Simulation summary

Task: estimate the hybrid DFT (HSE06) result for SrCaPt2O6 (strontium calcium platinum oxide) (space group No. 12).
Answer: formation energy from the elements -1.58 eV/atom

Q: What does RPA@PBEsol give for MoMnFeZn (space group F-43m) (remark: doubtful: it includes the strain energy of another functional's geometry)?
A: The formation energy from the elements is 0.11 eV/atom.

Q: What does DFT (r2SCAN) give for Zn4As (zinc arsenide) (space group No. 221)?
A: The formation energy from the elements is 0.55 eV/atom.

Q: What does r2SCAN+SOC give for the Ti-Pt-Ag compound TiPt3Ag2 (space group No. 65)?
A: The formation energy from the elements is -0.42 eV/atom.

Task: estimate the DFT (LDA) result for CaCd2S3 (calcium cadmium sulfide) (space group No. 12) (remark: doubtful: it includes the strain energy of another functional's geometry).
Answer: formation energy from the elements -1.18 eV/atom

Task: estimate the GAM result for In4CdZn3La4Mg4 (space group No. 215).
Answer: formation energy from the elements -0.23 eV/atom

Q: What does MACE-MPA-0 (machine-learned potential) give for FePt2Zn (space group P4/mmm)?
A: The formation energy from the elements is -0.40 eV/atom.

Task: estimate the DFT (LDA) result for LiSbO2 (space group P4/nmm) (remark: doubtful: it includes the strain energy of another functional's geometry).
Answer: formation energy from the elements -1.69 eV/atom